ordered Rb$_{0.2}$Na$_{0.8}$I (C2/m, No. 12)
functional: PET-OMAD-S (machine-learned potential)
average volume per atom: 36 Å3/atom

Au$_{5}$Ta (C2/m, No. 12)
functional: r2SCAN
average volume per atom: 18 Å3/atom

Co$_{3}$Fe$_{13}$ (P4/mmm, No. 123)
functional: PET-OMat-S (machine-learned potential)
average volume per atom: 11 Å3/atom

ordered GeHf$_{0.5}$Ti$_{0.5}$O$_{3}$ (R3m, No. 160)
functional: PBEsol
average volume per atom: 13 Å3/atom